polar orthorhombic HfO₂ (Pca2₁), vacancy–Ti complex (V_O–Ti_Hf), charge -1, spin 1/2, on the O site with 4 Hf at a mean 2.18 Å, about C1 symmetry, nucleus: Hf with 7 O at 2.03 to 2.25 Å, 3.91 Å from the atom with the most spin / r2SCAN on HSE06 geometries (remark: hardly checked against measurements for such a metal; the electron may be partly the host's own; the isotropic part lacks core polarization) / isotropic hyperfine coupling constant of ¹⁷⁷Hf 6.21 MHz / ¹⁷⁷Hf anisotropic hyperfine parameter b (A∥ = a + 2b) 0.35 MHz